Simulation summary

chalcopyrite CdGeAs₂ (space group I4̄2d), +0.75% biaxial strain in the (110) plane
functional: PBEsol+D3
calculated E_gap: 0.00 eV
experiment: unstrained CdGeAs2 (I-42d): band gap = 0.53 eV

Mg5Ir6Al (space group Immm)
functional: PBEsol
remark: without LO-TO splitting
maximum zone-center phonon frequency (no LO-TO splitting): 356 1/cm

MgBeHg2Te4 (space group P3m1)
functional: r2SCAN0
calculated minimum direct band gap: 1.873 eV

Tl₂MnSiS₄ (space group I4̄2m)
functional: MS-B86bl
remark: doubtful: it includes the strain energy of another functional's geometry
heat of formation: -0.58 eV atom⁻¹

CrV₂CN₂ (space group Fmmm), -0.5% biaxial strain in the (001) plane
functional: BEEF-vdW
calculated E_gap: 0.00 eV

Li₆PO₅I (space group F4̄3m), +3% biaxial strain in the (001) plane
functional: QSGW
calculated E_gap: 8.84 eV

Ta₅VRhNi (space group P1)
functional: PBEsol
D(E) averaged from about 0.4 eV below to about 0.4 eV above EF: 0.866 states/eV per atom

CO₂ (space group Cmce), at 1 GPa
functional: r2SCAN+rVV10
remark: doubtful
relative volume variation: -6.622 %

In₂CaF₄ (space group I4/mmm)
functional: GW (G0W0@PBEsol)
optical absorption threshold at 10 per micron: 3.311 eV
reflectance at 589 nm: 17.47 %
n(589 nm): 2.437
k at 589 nm: 0.000
n(193 nm): 0.957
k at 193 nm: 0.773

CoIr₂Al₄ (space group C2/m)
functional: r2SCAN
heat of formation: -0.41 eV atom⁻¹

C₂HgN₂Se₂ (space group C2/m), at 1 GPa
functional: HSE06+D3
calculated E_gap: 2.86 eV

VWZn (space group P3m1)
functional: r2SCAN
heat of formation: 0.14 eV atom⁻¹